Calculated properties

Hf4ZrN4 [I4/m] by HSE06 hybrid DFT => DOS within ~0.4 eV of EF 0.312 states/eV per atom
ordered GaP0.125As0.875 [I-42m], beryllium-on-gallium substitution (Be_Ga) (next to 3 As and 1 P), site fraction 1/16 by DFT (PBEsol) => ΔE_sub 0.6 eV
MnBiS2Cl [Pnma], (010)-oriented surface, 7.7 Å thick film by HSE06 hybrid DFT (remark: not the ground state) => mean NN distance 2.469 angstrom, extent of the slab's atomic coordinates along the surface normal 6.338 angstrom, smallest interatomic separation 2.376 angstrom
La6BiSe5 [C2/m], (010)-oriented surface, 19.5 Å thick film by DFT-LDA => DOS within ~0.2 eV of EF 0.485 states/eV per atom
TiMnS4 [P2/m], atomically thin sheet, 2-layer stack by rVV10 => energy of cleavage 0.4 J/m^2
Cu2CdGeTe4 [I-42m], Cr substituting for Cu, 1 in 8 by r2SCAN meta-GGA (remark: doubtful: the moment doesn't fit the electron count, so bands are partly filled on this k-mesh) => total spin moment ms of the cell 4.793 μB, max. atomic spin moment ms 3.997 μB
CrB-type manganese monoboride, (001)-oriented surface, 8.8 Å thick film by r2SCAN+rVV10 => total magnetic moment per atom 1.1 μ_B/atom
LiMgPdSn [F-43m], (110)-oriented surface, 4.5 Å thick film by r2SCAN+rVV10 => DOS within ~0.2 eV of EF 0.425 states/eV per atom
Rb3CrH6 [Fm-3m] by DFT (PBEsol) => G_Hill 13.59 GPa, Young's modulus E in the Hill approximation 34.05 GPa, second-order elastic constant C11 50.73 GPa, second-order elastic constant C12 8.98 GPa, second-order elastic constant C44 10.13 GPa, max. atomic spin moment ms 2.233 μB
γ′-TaCo3, antimony-on-tantalum substitution (Sb_Ta), site fraction 1/8 by N12 => DOS within ~0.4 eV of EF 1.098 states/eV per atom
BeHg3TeS3 [Amm2] by mBEEF => theoretical energy gap 0.4 eV
ScGe2BiSe5 [P3m1], silver-on-germanium substitution (Ag_Ge) (site 2 of 2), site fraction 1/8 by vdW-DF3-opt2 (remark: doubtful: it includes the strain energy of another functional's geometry) => ΔE_sub 0.2 eV